Within r²SCAN, Sn substituting for Ga in CsGaH4 in Pnma (25% Sn) is found to have a mean distance from the doped site to its 4 nearest neighbours of 2.146 Å and a change in volume per atom of 3.508 %. Within LDA, C5 Hf2 Nb2 V1 in R3m is found to have a density of states within about 0.4 eV of the Fermi level of 0.350 states/eV per atom. The neutral V_Sc defect (site 1 of 2) in C4 Hf1 Sc2 Ta1 in P2/m (32 atoms per supercell) was studied in OFR2, where its density of states within about 0.4 eV of the Fermi level equals 0.402 states/eV per atom. Within PBEsol, B1 Ca1 Ir1 in C2/m is found to have a volume of 18 Å³/atom. Within PBEsol, the Ru_Mn defect (site 2 of 2) in Mn1 P4 in Cc (1 out of 8) is found to have a net spin moment of the cell of 1 μB and a largest spin moment on one atom of 0.574 μB. Cd substituting for Al (next to 4 Rh and 4 Ru) in Ru3RhAl4 in P4/mmm (1 in 16) was studied in HSE06, where its density of states within about 0.4 eV of the Fermi level equals 0.482 states/eV per atom. Within B1WC, the Sb_Te defect in Ag2 Al2 Se3 Te1 in C2 (1 out of 4) is found to have a calculated gap between filled and empty levels of 0.977 eV, a net spin moment of the cell of 1 μB and a largest spin moment on one atom of 0.387 μB. The (0001) surface of SmOF in R-3m (12.8 Å film) was studied in r2SCAN+SOC, where its calculated band gap equals 0.0 eV. V12MoWMn2 in I4/mmm was studied in r²SCAN, where its volume equals 13 Å³/atom. Within r2SCAN+rVV10, the Mo_Ti defect in ordered Zr0.5Ti0.5As in P63mc (1 out of 8) is found to have a density of states within about 0.4 eV of the Fermi level of 0.454 states/eV per atom. A two-dimensional (2D) nanosheet of ordered NiTe0.5Se1.5 was studied in r²SCAN, where its density of states within about 0.4 eV of the Fermi level equals 0.430 states/eV per atom. Within r²SCAN, Ba2Ca4AlPb in P-1 is found to have an energy of formation of -0.3 eV/atom.